Calculated properties

Ru(0001) (clean surface), reaction Ru(EtCp)(dmpd) → C14H19Ru* + H* (by C-H scission; Ru(EtCp)(dmpd) = (2,4-dimethylpentadienyl)(ethylcyclopentadienyl)ruthenium), A = 1.01 nm² per cell
functional: rev-vdW-DF2//r2SCAN+rVV10
remark: not checked against measurements
reaction energy (from the separated reactants to the adsorbed products, with the surface annealed): -2.00 eV

SiClCH3(ads) → CH3(ads) + SiCl(ads) on Mo(110)
functional: rev-vdW-DF2
remark: not checked against measurements
reaction energy (each species adsorbed separately): -0.83 eV